| compound | case | method | remark | excess energy over a mechanical mixture of 0.5 perovskite SrTiO3 and 0.5 perovskite YAlO3 [meV per formula unit] |
|---|---|---|---|---|
| perovskite (SrTiO3)_8 containing 4 Sr-site Y and 4 Ti-site Al | one special quasirandom structure, stress-free | DFT-LDA | not checked against measurements | 192.1 |